r²SCAN gives an In atom (bonded to 5 O; 3.36 Å from the defect) at interstitial H (charge -1; as a hydroxyl; nearest metals Zn at 2.4 Å, Zn at 2.6 Å, In at 2.8 Å, Zn at 3.2 Å and In at 3.3 Å) in a-InGaZnO4 (low density, 5.53 g/cc) (remark: such values missed their lab check, which had only other elements; a learned potential made the glass; metals trap two of the electrons, and in HSE06 such forms are almost never as stable as charge +1) a quadrupole coupling C_Q of ¹¹⁵In of 361 MHz and a field-gradient asymmetry η of 0.39.